Calculated properties

Q: What does OFR2 give for SrLa$_4$ (#139)?
A: The electronic density of states near the Fermi level (within about 0.2 eV) is 1.537 states/eV per atom.

Q: What does HSE06 hybrid DFT give for a (100)-oriented film of CaZn$_2$Al$_2$ (about 8 Å thick, with Ga for the outermost Al) (remark: doubtful)?
A: The electronic density of states near the Fermi level (within about 0.2 eV) is 0.356 states/eV per atom.

Task: estimate the r2SCAN meta-GGA result for the (100) surface of Hf2WGa2 (P4/mbm) (3.4 Å film).
Answer: electronic density of states near the Fermi level (within about 0.2 eV) 1.077 states/eV per atom

Q: What does rev-vdW-DF2 give for Ba$_2$Sr$_3$Pd (#71)?
A: The electronic density of states near the Fermi level (within about 0.2 eV) is 0.914 states/eV per atom.

Q: What does r2SCAN+SOC give for the (100) surface of Ba2O (P4/nmm) (12.6 Å film)?
A: The electronic density of states near the Fermi level (within about 0.2 eV) is 0.867 states/eV per atom.

Q: What does HSE06 hybrid DFT give for a (110)-oriented film of ScIrGa$_2$ (about 8 Å thick (on the ordered crystal's own axes), with Mg for the outermost Sc)?
A: The electronic density of states near the Fermi level (within about 0.2 eV) is 0.249 states/eV per atom.

Q: What does r2SCAN+SOC give for Ta$_3$Mo(100) (#51) (9.2 Å film)?
A: The electronic density of states near the Fermi level (within about 0.2 eV) is 1.029 states/eV per atom.

Q: What does r2SCAN+SOC give for the (0001) surface of YHg3 (P63/mmc) (9.7 Å film) (remark: doubtful)?
A: The electronic density of states near the Fermi level (within about 0.2 eV) is 0.636 states/eV per atom.